{"formula": "Ni₂PtPdCo₂", "sg": "P3m1, no. 156", "case": "1:1 superlattice", "xc": "PBEsol", "net spin moment [μ_B/atom]": 0.90}